When the (110) surface plane of neodymium iridate in Fd-3m is calculated with r2SCAN, the surface energy is 1.50 J m-2.
We ran r2SCAN on the (101) surface plane of tetragonal calcium wolframate and found that its surface energy is 0.69 J m-2.